Simulation summary

1. In2BAs3 (P3m1), ε_[0001] = +0.5%, uniaxial: GGA-PBE density of states within about 0.2 eV of the Fermi level 0.066 states/eV per atom
2. ordered HgS0.6Se0.4 (I-4m2): revTPSS calculated band gap 0.00 eV
3. ordered Cs0.5K0.5I (P-3m1): MACE-MPA-0 (machine-learned potential) elastic constant C44 6.44 GPa, Poisson's ratio (Hill average) 0.269, longitudinal speed of sound in a polycrystal 2.238 km/s, transverse speed of sound in a polycrystal 1.258 km/s, elastic Debye temperature 111.0 K
4. Pb3Si (P3m1): LAK density of states within about 0.2 eV of the Fermi level 0.345 states/eV per atom
5. Cu6Al5 (C2/c), biaxially strained by +3% in the (001) plane, cell otherwise fixed: GGA-PBEsol (remark: doubtful) energy relative to the unstrained cell 18.01 meV/atom
6. ordered W0.8Mo0.2 (C2/m): GGA-PBEsol shortest distance from Mo to its first shell of neighbours 2.724 Å, longest distance from Mo to its first shell of neighbours 2.737 Å
7. Al8P5As2Sb (R3m): GGA-PBEsol volume 22.0 Å³ per atom
8. ScPb2TaO6 (Amm2), -0.5% uniaxial strain along [001]: GGA-PBEsol lowest optical phonon at the zone centre (negative if imaginary) 43.30 cm⁻¹
9. Sb4Se3SI4 (Pm), ε_[100] = -1%, uniaxial: PBE+D3(BJ) (remark: doubtful) hole mass (harmonic mean over directions) 1.092 m_e
10. CaSb2 (P21/m): GGA-PBEsol volume 27.1 Å³ per atom
11. NbMo2 (P-3m1): revPBE density of states within about 0.2 eV of the Fermi level 0.554 states/eV per atom, mean Fermi velocity 7.209 10⁵ m/s
12. ordered In0.5Ga0.5N (Pmc2_1): PET-OMAD-S+D3(BJ) (machine-learned potential) formation energy -0.35 eV per atom
13. Fe2PdNiB4 (Pm): GGA-PBE (remark: doubtful: it includes the strain energy of another functional's geometry) formation energy -0.13 eV per atom
14. HfZrO4 (Cmmm): GGA-PBEsol volume 12.5 Å³ per atom
15. MoCrS4 (P-6m2), (0001)-plane biaxial strain: +1.2%: HSEsol calculated smallest direct gap 0.991 eV
16. ordered In0.5Ga0.5S0.25Se0.75 (R3m), (0001)-plane biaxial strain: -1.6%: PET-OMAD-S+D3(BJ) (machine-learned potential) energy relative to the unstrained cell 4.009 meV/atom, mean in-plane stress, positive in tension -1.726 GPa
17. MgPd (Pm-3m), cell parameters taken from MgAg: r²SCAN+rVV10 density of states within about 0.2 eV of the Fermi level 0.421 states/eV per atom
18. HfVN2 (P4/mmm): GGA-PBEsol volume 10.1 Å³ per atom
19. ordered AlTe0.25Se0.625S0.125 (Pm), uniaxially strained by +4.5% along [100], zero transverse strain: PBE+D3(BJ) hole mass (harmonic mean over directions) 0.406 m_e, energy relative to the unstrained cell 12.94 meV/atom, uniaxial stress, positive in tension 3.518 GPa
20. Ni3Pd (Fm-3m), external pressure of 8 GPa: GGA-PBE volume 11.7 Å³ per atom
21. La2ScAlO6 (R-3): SevenNet-l3i5 (machine-learned potential) volume 12.3 Å³ per atom
22. Ge (Ia-3): GFN1-xTB (tight binding) density of states within about 0.2 eV of the Fermi level 0.168 states/eV per atom, shear modulus (Hill average) 33.33 GPa, Young's modulus (Hill average) 85.01 GPa, energy relative to the P63/mmc structure 131.5 meV/atom [lab value: Ge (Fd-3m): shear modulus = 54.5 GPa (isotropic aggregate from single-crystal elastic data), Young's modulus = 138 GPa]
23. TiHfCN (P4/mmm), (001)-plane biaxial strain: +2%: r²SCAN density of states within about 0.2 eV of the Fermi level 0.302 states/eV per atom, mean Fermi velocity 6.643 10⁵ m/s, energy relative to the unstrained cell 15.36 meV/atom, mean in-plane stress, positive in tension 10.66 GPa
24. baddeleyite-type TiO2: SevenNet-0 (machine-learned potential) lowest optical phonon at the zone centre (negative if imaginary) 126.4 cm⁻¹